Calculated properties

crystal, symmetry, system, method, remark, ⁷³Ge Fermi contact hyperfine interaction [MHz], anisotropic ⁷³Ge hyperfine coupling constant b (A∥ = a + 2b) [MHz]
diamond-cubic Ge, Fd-3m, "N(Ge)–In(Ge), at the measured lattice, charge -1, spin 1/2, about C3v symmetry, nucleus: Ge with 4 Ge at 2.44 to 2.50 Å, 2.5 Å from the atom with the most spin, mean of 6 alike", PBEsol on HSE06 geometries, "the cell is far too small for this state; sensitive to the k-mesh; rough, as it's sensitive to the k-mesh; the isotropic part lacks core polarization", -12.2, -0.45